DFT results

We ran RPBE on off-center H on Ir's site in Ir (Fm-3m) (remark: not checked against measurements) and found that its formation energy relative to that of H's most stable site is 0.59 eV.